Simulation summary

Crystal	Symmetry	Case	Functional	Result
HfZr2Ta3N6	Pmm2	+1% biaxial strain in the (010) plane	GGA-PBE	longest distance from Ta to its first shell of neighbours 2.320 Å; strain normal to the (010) plane -0.450 %
Ta2O5	Pmmn	-2% biaxial strain in the (100) plane	GGA-PBEsol	longest distance from Ta to its first shell of neighbours 2.171 Å; strain normal to the (100) plane 1.401 %
monoclinic TiNb₂TaC₄	P2/m, no. 10	-0.8% biaxial strain in the (010) plane	r²SCAN	longest distance from Ta to its first shell of neighbours 2.211 Å; strain normal to the (010) plane 0.467 %
TaNb3AsP3	Pmm2	-1.5% uniaxial strain along [100]	GGA-PBEsol	longest distance from Ta to its first shell of neighbours 2.532 Å; mean transverse strain 0.496 %
TaW3Si3Ge	Pmm2	-	GGA-PBEsol	longest distance from Ta to its first shell of neighbours 2.962 Å